Within r²SCAN, V$_2$NbHfC$_4$ (space group R3m, rhombohedral) is found to have a lattice parameter a of 3.099 angstrom and a c-axis length of 59.95 angstrom.

ordered VTa$_{0.5}$Nb$_{0.5}$O$_4$ (space group Immm, orthorhombic) was studied in r²SCAN, where its lattice parameter a equals 6.042 angstrom, its lattice parameter b equals 6.563 angstrom and its c-axis length equals 6.683 angstrom.

Within r2SCAN+D3(BJ), a substitutional Se impurity at the Br site in YHBrI (space group P6$_3$mc, hexagonal) (1 in 8) is found to have a lattice parameter a of 3.919 angstrom, a c-axis length of 14.59 angstrom, an average bond length at the dopant site (6 nearest neighbors) of 2.866 angstrom and a relative change in mean atomic volume of -0.513 %.

Within r²SCAN, a substitutional Lu impurity at the Hf site in Hf$_2$BiNaO$_6$ (space group C2/m, monoclinic) (1 in 6) is found to have a lattice parameter a of 10.89 angstrom, a lattice parameter b of 5.744 angstrom, a c-axis length of 5.511 angstrom, an average bond length at the dopant site (5 nearest neighbors) of 2.170 angstrom and a relative change in mean atomic volume of -4.270 %.

Within r²SCAN, As substituting for Te (next to 1 Pt and 2 V) in a sheet of PtV2Te6 (1 in 18) is found to have a lattice parameter a of 3.695 angstrom, a lattice parameter b of 20.07 angstrom, an out-of-plane distance between the outermost atoms of 3.754 angstrom, an average bond length at the dopant site (3 nearest neighbors) of 2.479 angstrom and a relative variation of the area per atom of 0.873 %.

Within r²SCAN, a substitutional Pd impurity at the Ir site in NiIrCa$_2$O$_6$ (space group C2/m, monoclinic) (1 in 4) is found to have a lattice parameter a of 9.380 angstrom, a lattice parameter b of 5.375 angstrom, a c-axis length of 5.459 angstrom, an average bond length at the dopant site (6 nearest neighbors) of 2.016 angstrom and a relative change in mean atomic volume of -0.976 %.

Within r²SCAN, Ga$_5$InP$_6$ (space group R3, rhombohedral) is found to have a lattice parameter a of 6.748 angstrom and a c-axis length of 19.26 angstrom.

A substitutional As impurity at the P site in CaSr$_2$P$_2$O$_8$ (space group R$\bar{3}$m, rhombohedral) (1 in 8) was studied in r²SCAN, where its lattice parameter a equals 5.374 angstrom, its c-axis length equals 19.55 angstrom, its average bond length at the dopant site (4 nearest neighbors) equals 1.680 angstrom and its relative change in mean atomic volume equals 1.154 %.

Within r²SCAN, a substitutional Cd impurity at the In site in Sn$_2$InAg$_5$ (space group I4/mmm, tetragonal) (1 in 4) is found to have a lattice parameter a of 6.088 angstrom, a c-axis length of 8.544 angstrom, an average bond length at the dopant site (12 nearest neighbors) of 3.018 angstrom and a relative change in mean atomic volume of -0.472 %.

Within HSE, CsLaSTe (space group R3m) is found to have a lattice parameter a of 4.519 angstrom and a c-axis length of 25.58 angstrom.

PdCoTi$_2$ (space group P4/mmm, tetragonal) was studied in r²SCAN, where its lattice parameter a equals 2.905 angstrom and its c-axis length equals 6.844 angstrom.

scheelite calcium wolframate was studied in r²SCAN, where its lattice parameter a equals 5.243 angstrom and its c-axis length equals 11.34 angstrom. Measurements on it find a = 5.242, c = 11.372 Å (scheelite, 298 K, X-ray diffraction).

Within r²SCAN, Ga$_2$CuPdCa (space group I$\bar{4}$m2, tetragonal) is found to have a lattice parameter a of 4.298 angstrom, a c-axis length of 9.958 angstrom, a ρ$_{calc}$ of 6.310 g cm⁻³, an average nearest-neighbour interatomic distance of 2.633 angstrom and a minimum nearest-neighbour distance of 2.469 angstrom.

Within r²SCAN, Ca3NbN3 (space group Cmcm) is found to have a lattice parameter a of 8.767 angstrom, a lattice parameter b of 10.63 angstrom and a c-axis length of 5.126 angstrom.

A substitutional Cd impurity at the Ga site in Ga$_4$Cu$_4$Ca$_3$ (space group I$\bar{4}$2m, tetragonal) (1 in 12) was studied in r²SCAN, where its lattice parameter a equals 7.517 angstrom, its c-axis length equals 7.481 angstrom, its average bond length at the dopant site (4 nearest neighbors) equals 2.647 angstrom and its relative change in mean atomic volume equals 1.235 %.

Within r²SCAN, a substitutional Pb impurity at the Ag site in AgBa$_2$O$_3$ (space group Immm, orthorhombic) (11.1% Pb) is found to have a lattice parameter a of 3.764 angstrom, a lattice parameter b of 4.323 angstrom, a c-axis length of 13.55 angstrom, an average bond length at the dopant site (4 nearest neighbors) of 2.294 angstrom and a relative change in mean atomic volume of 1.058 %.